Computed values

tetragonal W2CrReO12 (I4/mmm); PBE; density of states within about 0.4 eV of the Fermi level: 0.245 states/eV per atom; shear modulus (Hill average): 122.2 GPa; Young's modulus (Hill average): 308.4 GPa; highest zone-centre vibration of the computed cell: 1004 cm⁻¹; Poisson's ratio (Hill average): 0.262; longitudinal speed of sound in a polycrystal: 7.785 km/s
NaLiCl2 (P4/mmm); PBE; density: 2.041 g/cm³; mean distance to the nearest neighbour: 2.736 Å; mean distance from Na to its 6 nearest neighbours: 2.737 Å; mean distance from Li to its 6 nearest neighbours: 2.737 Å
2H-WSSe, ultrathin sheet, 3L; LDA; cleavage energy: 0.3 J/m²
rhombohedral Cd2AsPSe6 (R3); PET-OMAD-S+D3(BJ) (machine-learned potential); energy of formation: -0.2 eV per atom
GaAlB2N4 (P3m1), (11-20) surface, 4.3 Å film; PBE; ionization potential: 5.0 eV
triclinic ScTaO4(010) surface (P-1), thickness t = 15.3 Å; r2SCAN; ionization potential: 3.8 eV
monoclinic Al6Ga2P7N (Cm); PBE; mean electron mass: 0.19 electron masses
Sn4SeS7, sheet; PET-MAD-S 1.6+D3(BJ) (machine-learned potential) (remark: doubtful: the cell and its end members may not have kept one structure); energy of mixing from SnS2 and SnSe2 as such sheets: 2.792 meV/atom
monoclinic Ta10NbV (C2/m); PBEsol; volume: 17 Å³ per atom
cubic Ti3Zn3N (Fd-3m), N-site O, 1 of 4 replaced; r2SCAN (remark: doubtful: it includes the strain energy of another functional's geometry); substitution energy: -1.7 eV
Mo2Se3Te, ultrathin sheet; PBEsol; ionization potential: 5.2 eV
orthorhombic Nb2V2CN3(100) surface (Imm2), thickness t = 7.2 Å; PBE; calculated band gap: 0.0 eV
orthorhombic Ba2CaHfZr2O9 (Amm2); PBEsol; energy of formation: -3.6 eV per atom
Ag4Br3Cl (P-43m); r2SCAN+D3(BJ); volume: 29 Å³ per atom
trigonal MgZnSe2 (P3m1), Se-site Cl (next to 1 Mg and 3 Zn), 1 of 18 replaced; r2SCAN; calculated widest gap near the Fermi level: 2.144 eV; calculated gap between filled and empty levels: 0.000 eV
B2 GaCo(110) surface, thickness t = 16.3 Å; PBE; mean distance to the nearest neighbour: 2.461 Å; distance between the film's outermost nuclei: 14.68 Å; shortest distance between two atoms: 2.404 Å
chalcopyrite AgInSe2(110) surface (I-42d), thickness t = 4.3 Å; PBE+D3 (remark: doubtful: it includes the strain energy of another functional's geometry); surface energy: 0.5 J/m²
rhombohedral Li2ZrTeO6 (R3), Te-site Nb, 1 of 4 replaced; AM05; net spin moment of the cell: 0.996 μB; largest spin moment on one atom: 0.137 μB
tetragonal CuIn2Te4 (I-4), In-site Hg (site 1 of 2), 1 of 10 replaced; PBE (remark: doubtful); density of states within about 0.4 eV of the Fermi level: 0.478 states/eV per atom
Al2GaPAs2 (P1); PBE+D3 (remark: doubtful: it includes the strain energy of another functional's geometry); energy of formation: -0.5 eV per atom
tetragonal LaBiScAlO6 (I-4); PBEsol; energy of formation: -2.9 eV per atom
Bi6Te6SeS2, ultrathin sheet; PET-OMAD-S (machine-learned potential); energy of formation: -0.3 eV per atom
InScSe3 (P63/mmc), (11-20) surface, 8.6 Å film; PBEsol; ionization potential: 5.3 eV
tetragonal Li4Ti2SiGeO10 (P-4m2); PBEsol; mean electronic relative permittivity: 3.683